Computed values

Br/Mo(110) at a coverage of 4.8 atoms/nm², recoil ejection of MoBr from the surface, outward normal recoil on the MoBr moiety as a whole, bridging ligands shared with neighbours included, surface coordination 10 Mo-Mo/2 Br-Mo, Mo 2.13 Å down from the highest atom, 0.84 nm² surface cell, 0 K, 9.63 eV, one trajectory | r2SCAN molecular dynamics | surface-normal KE of MoBr at 16.52 fs 8.45 eV | surface-normal KE of MoBr at 34.82 fs 6.76 eV | surface-normal KE of MoBr at 55.21 fs 5.22 eV | surface-normal KE of MoBr at 74.14 fs 4.14 eV | surface-normal KE of MoBr at 103.08 fs 2.84 eV | surface-normal KE of MoBr at 132.84 fs 1.88 eV